Computed values

r²SCAN gives the (001) surface of monoclinic Co2Cu (P2/m) (film thickness 18.2 Å) a net magnetic moment of 1.2 μB per atom.

PBEsol predicts that the (11-20) surface of rhombohedral Mn2SeTe (R3m) (film thickness 8.5 Å) (remark: not the ground state) has a net magnetic moment of 2.4 μB per atom.

PBEsol gives a (010) thin film of FeNiB2 (about 7 Å thick, orientation given in the ordered crystal's axes, with cobalt in place of the outermost iron) a net magnetic moment of 0.2 μB per atom.

PBEsol gives orthorhombic Fe2PtPd (Pmmm) a net magnetic moment of 1.6 μB per atom.

LDA predicts that the (10-10) surface of trigonal Pd5Ni (P-3m1) (film thickness 9.6 Å) has a net magnetic moment of 0.3 μB per atom.

PW91 gives B2 CoFe (Pm-3m) a net magnetic moment of 2.2 μB per atom. As measured, it has a saturation moment per atom of 2.35 μB (CsCl type (B2), atomically ordered).

r²SCAN gives the (110) surface of tetrataenite (NiFe) (film thickness 10.5 Å) a net magnetic moment of 1.8 μB per atom.

LDA gives the (0001) surface of hexagonal Mn3Sn (P63/mmc) (film thickness 6.5 Å) a net magnetic moment of 2.6 μB per atom.

r²SCAN gives cubic LaFeO3 (Pm-3m) a net magnetic moment of 0.8 μB per atom. As measured, LaFeO3 (orthorhombic perovskite, Pnma) has a saturation moment per atom of 0.0088 μB (single crystal, in a saturating field, weak ferromagnetic moment of canted antiferromagnet).

RPBE predicts that the (001) surface of monoclinic Fe2Pt3Ni (P2/m) (film thickness 6.6 Å) has a net magnetic moment of 1.4 μB per atom.

PBEsol predicts that orthorhombic V2TaNbO8 (Pmm2) has a net magnetic moment of 0.3 μB per atom.

r²SCAN gives the (110) surface of L10 FePd (film thickness 9.4 Å) a net magnetic moment of 1.8 μB per atom.